palladium monosilicide (Pnma), free-standing wire, 0.93 nm across and running along [001],, wire stoichiometry Pd₁₄Si₁₄, 28 atoms in the 1D unit cell by r2SCAN meta-GGA → share of the bulk's bonds lost in the ideal cut (bonds of up to 2.93 Å) 27 %, share of undercoordinated atoms in the ideal cut 75 %